Calculated properties

crystal, symmetry, system, functional, remark, ω_max(Γ) [cm-1]
Ca2Ta2O7, P-1, at the lattice parameters of Ca2V2O7, r2SCAN meta-GGA, without LO-TO splitting, 943